Computed values

tetragonal Ta3Pt4(110) slab (space group I4/mmm), 7.1 Å film by HSE06 → calculated electronic band gap 0.00 eV